Calculated properties

Q: What does DFT (PBEsol) give for the (111) surface of Ni (Fm-3m) (4.0 Å film)?
A: The net magnetization is 0.70 Bohr magnetons per atom.

Q: What does hybrid DFT (HSE06) give for the Tl2VCS(11-20) surface (P-6m2) (6.9 Å thin film)?
A: The net magnetization is 0.20 Bohr magnetons per atom.